Formula	Symmetry	Case	Method	Calculated direct band gap [eV]
alpha-GeTe	R3m	(11-20) surface, 8.3 Å film	HSE06@PBE	1.058